1. AlN, zirconium-zirconium pair (Zr_Al–Zr_Al), charge -1, spin 1/2, about Cs symmetry, nucleus: Al with 4 N at 1.87 to 1.89 Å, 2.82 Å from the atom with the most spin, mean of 2 alike: HSE (remark: the isotropic part lacks core polarization) ²⁷Al principal hyperfine constant Aii (smallest in magnitude) -0.60 MHz, intermediate-magnitude principal value of the ²⁷Al hyperfine tensor -1.21 MHz, principal ²⁷Al hyperfine coupling of largest magnitude 4.82 MHz
2. α-Al2O3 [R-3c, #167], silicon-zirconium pair (Si_Al–Zr_Al), charge +1, spin 1/2, about C1 symmetry, nucleus: Al with 6 O at 1.83 to 2.03 Å, 3.53 Å from the atom with the most spin: HSE (remark: this charge is never the stable one; the isotropic part lacks core polarization) ²⁷Al principal hyperfine constant Aii (smallest in magnitude) 25.4 MHz, intermediate-magnitude principal value of the ²⁷Al hyperfine tensor 25.6 MHz, principal ²⁷Al hyperfine coupling of largest magnitude 29.5 MHz